r2SCAN gives monoclinic O8 Sn1 Zr3 (P2) a clamped-ion permittivity ε∞ computed with the r2SCAN functional of 4.56.